Task: estimate the DD-RSH-CAM result for interstitial silver in yttrium aluminum garnet (Y3Al5O12) (remark: this charge state isn't settled).
Answer: distance from the Ag atom to its nearest neighbour, O (charge +4) 1.89 Å, distance from the Ag atom to its nearest neighbour, O (charge +3) 1.84 Å, distance from the Ag atom to its nearest neighbour, O (charge +2) 1.91 Å and distance from the Ag atom to its nearest neighbour, O (charge +1) 2.03 Å